At the DFT-HSE06 level, ordered MgInI₁.₅Br₀.₅Cl (Fmmm) (remark: doubtful: the cell and its end members may not have kept one structure) shows an enthalpy of mixing ΔH_mix from the P4/mmm end members MgInBr₂Cl and MgInI₂Cl of 5.311 meV per atom.